{"formula": "ordered CsHgBrI0.5Cl1.5", "sg": "Pm", "xc": "PBEsol+D3(BJ)", "me* [mₑ]": 0.47}
{"formula": "ZrMn2O6", "sg": "P-31m", "case": "under 7.5 GPa pressure", "xc": "hybrid DFT (HSE06)", "remark": "not the ground state", "net magnetic moment μ [μB per atom]": 0.67}
{"formula": "ordered Ag2Si0.5Ge0.5S3", "sg": "Cm", "xc": "DFT (r2SCAN)", "mean shortest distance from S to any other atom [Å]": 2.166}
{"formula": "In4Bi2SbSe", "sg": "I-42m", "xc": "DFT-PBEsol", "E_form [eV per atom]": -0.04}
{"formula": "ordered MgHf0.5Zr0.5Rh2", "sg": "P4/mmm", "xc": "hybrid DFT (HSE06)", "density of electronic states g(E) within roughly 0.2 eV on either side of the Fermi level [states/eV per atom]": 0.165}
{"formula": "MgZnCdSeTe2", "sg": "C2", "xc": "r²SCAN+D3(BJ)", "me* [mₑ]": 0.14}
{"formula": "ordered Rb0.5K1.5ZnAsH", "sg": "Pm", "case": "uniaxially strained by -3.6% along [001]", "xc": "DFT (r2SCAN)", "lattice constant a [Å]": 7.025, "b-axis lattice constant [Å]": 4.191, "c lattice constant [Å]": 9.278, "crystallographic density Dx [g/cc]": 3.118, "⟨dNN⟩ [Å]": 2.335, "distance from arsenic to the closest atom in its first coordination shell [Å]": 2.416}
{"formula": "silver indium ditelluride", "sg": "I-42m", "case": "under biaxial strain of +1% in the (110) plane, other dimensions fixed", "xc": "DFT (r2SCAN)", "minimum optical phonon frequency ω_min at the Γ point (imaginary modes negative) [cm^-1]": 34.40, "mean electronic dielectric constant ε∞": 7.503, "mean long-wavelength refractive index": 2.739, "experiment": "unstrained AgInTe2 (I-42d): electronic permittivity = 6.48 (300 K, E perpendicular to [111]); unstrained AgInTe2 (chalcopyrite, I-42d): refractive index = 3.4"}